Computed values

K2TaNbO6 (P4/mmm), +3.6% shear strain between [001] and [100] by r2SCAN+D3(BJ)-ATM → strain-induced change in total energy 5.381 meV atom⁻¹, shear component of the stress tensor 3.784 GPa
NaLi2F3 (P21/m) by LAK (remark: doubtful: it includes the strain energy of another functional's geometry) → formation energy per atom -3.17 eV/atom
HfVSe4 (P2/m), at 4 GPa by PBE+D3(BJ) → near-Fermi-level density of states (DOS, window half-width ≈ 0.2 eV) 0.451 states/eV per atom, near-EF spin polarization 53.99 %, maximum site-projected spin moment 1.118 Bohr magnetons
BaFe2P2 (I4/mmm), -3% biaxial strain in the (100) plane, other dimensions held by PET-OMat-S (machine-learned potential) → strain-induced change in total energy 21.88 meV atom⁻¹, average of the two in-plane principal stresses (tension taken as positive) -6.752 GPa
ordered Ga₀.₅Al₀.₅As (P3m1), -0.75% (0001) biaxial strain by PBEsol → effective mass of electrons 0.07 m_0
Nb3CN2 (P-6m2), -4.5% biaxial strain in the (0001) plane, other dimensions held by PBE → average nearest-neighbor distance 2.175 Å, d_min(C–first shell) 2.180 Å, maximum distance from C to its first-shell neighbors 2.180 Å
Ge₄SSe₂Te (Pm), under uniaxial strain of +3% in the [001] direction by LDA → effective mass of electrons 0.25 m_0
HfVSi₈C₁₀ (Cm) by PET-OMat-S (machine-learned potential) → bulk modulus B 193 GPa
LaAs3O8 (Cm) by PBEsol → formation energy per atom -1.65 eV/atom
In₂GaBAs₄ (I-4), +2% (100) biaxial strain by HSE06@PBE → calculated minimum direct band gap 0.834 eV
Ni₂AuSn (Cmcm), under uniaxial strain of +2.4% in the [100] direction by PBE → near-Fermi-level density of states (DOS, window half-width ≈ 0.2 eV) 0.548 states/eV per atom
ordered ZnS₀.₈Se₀.₂ (I-4m2) by optB86b-vdW+U → calculated minimum direct band gap 2.321 eV